Q: What does HSE give for W incorporated on the Ru sublattice in Ru2Al3 in I4/mmm (1/10 substitution)?
A: The DOS near EF (about ±0.4 eV) is 0.204 states/eV per atom.

Task: estimate the r²SCAN result for neutral O at an interstitial site in HfTi2In in P4/mmm (calculated in a cell of 32 atoms).
Answer: DOS near EF (about ±0.4 eV) 1.054 states/eV per atom

Task: estimate the r²SCAN result for a neutral Tl antisite on the Pd site in TlPdF3 in Pm-3m (calculated in a cell of 40 atoms).
Answer: DOS near EF (about ±0.4 eV) 0.216 states/eV per atom

Task: estimate the LDA result for a neutral W-on-Pt antisite in WCoPt in Imm2 (27-atom cell).
Answer: DOS near EF (about ±0.4 eV) 0.893 states/eV per atom

Q: What does GGA-PBEsol give for As incorporated on the P sublattice in CaRuFeP2 in I-4m2 (1/10 substitution)?
A: The DOS near EF (about ±0.4 eV) is 0.448 states/eV per atom.

Task: estimate the r²SCAN result for La incorporated on the Y sublattice (next to 8 Mg and 6 Y) in SrMg5Y4 in P4/mmm (1/16 substitution).
Answer: DOS near EF (about ±0.4 eV) 0.937 states/eV per atom

Q: What does optB88-vdW give for a neutral vacant Co site in Cr2CoB2 in P4/mbm (calculated in a cell of 40 atoms)?
A: The DOS near EF (about ±0.4 eV) is 1.006 states/eV per atom, the spin polarisation of the electronic states near the Fermi level is -15.03 %, the total magnetization of the cell is 6.516 μ_B and the maximum site-projected spin moment is 0.577 μ_B.

Q: What does r²SCAN give for SrTl2As2 in C2/m?
A: The DOS near EF (about ±0.4 eV) is 0.097 states/eV per atom.

Q: What does optB88-vdW give for SrAg2Al2 in Cmme?
A: The DOS near EF (about ±0.4 eV) is 0.498 states/eV per atom.

Q: What does vdW-DF give for Ti3NTe in Cmcm?
A: The DOS near EF (about ±0.4 eV) is 0.725 states/eV per atom.

Q: What does GGA-PBEsol give for CoNi2Cu3Al6 in Cmmm?
A: The DOS near EF (about ±0.4 eV) is 0.331 states/eV per atom, the spin polarisation of the electronic states near the Fermi level is -2.91 % and the maximum site-projected spin moment is 0.213 μ_B.

Q: What does HSE give for C incorporated on the N sublattice in Zr3TiN in R-3m (1/7 substitution)?
A: The DOS near EF (about ±0.4 eV) is 0.759 states/eV per atom.

Q: What does GGA-PBEsol give for a neutral vacant Ca site in CaLaPt4 in F-43m (calculated in a cell of 24 atoms)?
A: The DOS near EF (about ±0.4 eV) is 0.598 states/eV per atom.

Task: estimate the vdW-DF-cx result for Cr15Sb in I4_1/amd (long dopant–dopant distance).
Answer: DOS near EF (about ±0.4 eV) 0.966 states/eV per atom

Task: estimate the MVS result for Ti4AlSiN2 in P-6m2.
Answer: DOS near EF (about ±0.4 eV) 0.424 states/eV per atom

Task: estimate the SCAN result for a neutral vacant B site in AlB2-type niobium diboride in P6/mmm (calculated in a cell of 24 atoms).
Answer: DOS near EF (about ±0.4 eV) 0.277 states/eV per atom

Q: What does SG4 give for a neutral vacant Al site (next to 8 Al and 4 Mo) in TiMoAl4 in I-4m2 (calculated in a cell of 48 atoms)?
A: The DOS near EF (about ±0.4 eV) is 0.633 states/eV per atom.

Task: estimate the r²SCAN result for Ag2CuAlTe4 in C2.
Answer: DOS near EF (about ±0.4 eV) 0.557 states/eV per atom

Q: What does GGA-PBEsol give for La2Ru4Al3InB2 in I4mm?
A: The DOS near EF (about ±0.4 eV) is 0.408 states/eV per atom and the formation energy referenced to the P4/mmm phases of LaRu2Al2B and LaRu2In2B is -1.929 meV atom⁻¹.

Q: What does r²SCAN give for Co incorporated on the Rh sublattice in Mg3Rh3In in R-3m (dopant: Co, 8.33%)?
A: The DOS near EF (about ±0.4 eV) is 0.371 states/eV per atom.

Task: estimate the vdW-DF-cx result for Mo incorporated on the W sublattice in ZrWCoSi2 in I-4m2 (1/5 substitution).
Answer: DOS near EF (about ±0.4 eV) 0.916 states/eV per atom, spin polarisation of the electronic states near the Fermi level -14.90 %, total magnetization of the cell 4.808 μ_B and maximum site-projected spin moment 0.732 μ_B

Task: estimate the GGA-PBEsol result for Mg2Th in Fd-3m.
Answer: DOS near EF (about ±0.4 eV) 0.988 states/eV per atom

Q: What does r2SCAN-L give for a neutral vacant C site (site 1 of 6) in VSiC2 in P3m1 (calculated in a cell of 48 atoms)?
A: The DOS near EF (about ±0.4 eV) is 0.401 states/eV per atom.

Task: estimate the mBEEF result for Mg incorporated on the In sublattice (next to 12 In) in YIn7 in Fm-3m (1/28 substitution).
Answer: DOS near EF (about ±0.4 eV) 0.462 states/eV per atom

Q: What does r²SCAN give for O substituting for N (site 6 of 8) in Ta3Nb5N8 in P3m1 (12.5% O)?
A: The DOS near EF (about ±0.4 eV) is 0.191 states/eV per atom.

Task: estimate the HSE result for a neutral Pt-on-Zn antisite in Sr3Pt7Zn2 in C2/m (48-atom cell).
Answer: DOS near EF (about ±0.4 eV) 0.364 states/eV per atom

Q: What does r²SCAN give for ScPt2Zn in I4/mmm?
A: The DOS near EF (about ±0.4 eV) is 0.299 states/eV per atom.

Task: estimate the HSE06+D3(BJ) result for I incorporated on the Te sublattice (6-fold site) in Sb8Te3 in C2/m (1/9 substitution).
Answer: DOS near EF (about ±0.4 eV) 0.287 states/eV per atom

Q: What does OFR2 give for a neutral Sr-on-Ca antisite (site 2 of 3) in SrCa5Ag6 in P2/m (24-atom cell)?
A: The DOS near EF (about ±0.4 eV) is 0.681 states/eV per atom.

Q: What does GGA-PBEsol give for La incorporated on the Ba sublattice in Ba2Ag3Sn5 in C222 (1/6 substitution)?
A: The DOS near EF (about ±0.4 eV) is 0.419 states/eV per atom.

Task: estimate the LDA result for Ti4MoWP4 in P4/m.
Answer: DOS near EF (about ±0.4 eV) 0.587 states/eV per atom and formation energy referenced to the P4/mbm phases of Ti2WP2 and Ti2MoP2 -0.868 meV atom⁻¹

Q: What does HSE give for Sr3Ag3Zn7Ga in P-1 (middle dopant pair)?
A: The DOS near EF (about ±0.4 eV) is 0.372 states/eV per atom.